DD-RSH-CAM run on zinc-blende ZnS (space group F-43m), interstitial Cr finished: d_NN(Cr–S) at q = +2 = 2.54 Å, d_NN(Cr–S) at q = +1 = 2.40 Å
HSE06 hybrid DFT run on ordered GeSe0.75S0.25 (space group P-1), point defect Cr_Ge, an ordered alloy, on the 2i site with 1 S + 2 Se neighbours at a mean 2.53 Å finished: d_NN(Cr–S) at q = 0 = 2.43 Å, chromium displacement from the lattice site in the 0 charge state = 0.65 Å, d_NN(Cr–S) at q = -1 = 2.53 Å, chromium displacement from the lattice site in the -1 charge state = 0.72 Å